Computed values

Formula & Symmetry & Case & Theory & WF [eV] \\
\hline
CoHf$_{4}$P & P4/mcc, no. 124 & (101) surface, outermost layer 2 Hf, subsurface CoP & r2SCAN & 3.7 \\